DFT-r2SCAN run on Nb2InScS4Se4 in Cm, #8 (remark: doubtful: it includes the strain energy of another functional's geometry) finished: energy of mixing from InNbS2Se2 and ScNbS2Se2 in the Pm structure = 6.739 meV/atom
DFT-PBEsol run on α-quartz silica (0001) surface in P3_221, #154, d_slab = 7.3 Å finished: mean distance to the nearest neighbour = 1.587 Å, distance between the film's outermost nuclei = 6.449 Å, shortest distance between two atoms = 1.520 Å
DFT (LDA) run on zirconium monochloride in R-3m, #166, 2D sheet, 1-layer (remark: doubtful) finished: density of states within about 0.2 eV of the Fermi level = 0.250 states/eV per atom
BLYP+D3 run on BiSbSeTe2, substitutional silicon on the antimony site in a sheet, 1 out of 4 (remark: doubtful) finished: work function = 4.4 eV